Calculated properties

We ran PBE+D3(BJ) on the trigonal Al3AsP2 (11-20) surface (space group #156) (3.9 Å thin film) (remark: doubtful: it includes the strain energy of another functional's geometry) and found that its E_surf is 0.88 J/m2. As measured, Ti (P63/mmc) has a mean surface energy of 1.7 J/m². When the hcp titanium (11-20) surface (5.8 Å thin film) is calculated with DFT-PBE (remark: doubtful: it includes the strain energy of another functional's geometry), the E_surf is 1.88 J/m2. We ran DFT-PBEsol on the (110) surface of CoPd2Ni (space group Pmmm) (6.4 Å film) (remark: doubtful: the cells may differ in a second way, such as a distortion that only some of them made, so their differences needn't come from the stated change) and found that its E_surf is 1.93 J/m2. When the (11-20) facet of trigonal AgGaO2 (silver gallium oxide) (space group #156) (4.7 Å thin film) is calculated with SevenNet-0 (machine-learned potential), the E_surf is 0.16 J/m2. We ran MACE-MPA-0 (machine-learned potential) on the rhombohedral ordered Hf0.5Zr0.5Se2 (11-20) surface (space group #166) (9.9 Å thin film) and found that its E_surf is -0.08 J/m2. When the monoclinic ordered Sn0.5Ge0.25Si0.25 (0 1 0) surface (space group #8) (8.2 Å thin film) is calculated with revPBE, the E_surf is 0.45 J/m2. When the orthorhombic O4TaW (0 1 0) surface (space group #65) (3.6 Å thin film) is calculated with DFT-PBE, the E_surf is 1.32 J/m2. When the (0 1 0) facet of orthorhombic Zn2SiO4 (zinc silicate) (space group #55) (4.7 Å thin film) is calculated with DFT-r2SCAN, the E_surf is 1.21 J/m2. We ran DFT (LDA) on the rocksalt sodium fluoride (0 0 1) surface (space group #225) (9.3 Å thin film) (remark: doubtful: it includes the strain energy of another functional's geometry) and found that its E_surf is 0.42 J/m2. When the (1 0 0) facet of monoclinic YNbO4 (yttrium niobate) (space group #4) (10.2 Å thin film) is calculated with DFT-PBEsol, the E_surf is 1.03 J/m2. We ran DFT (LDA) on the orthorhombic AsGa3Sb2 (0 1 0) surface (space group #44) (6.4 Å thin film) (remark: doubtful: it includes the strain energy of another functional's geometry) and found that its E_surf is 0.71 J/m2. We ran PET-OMAD-S (machine-learned potential) on the wurtzite copper(I) chloride (11-20) surface (7.5 Å thin film) and found that its E_surf is 0.04 J/m2.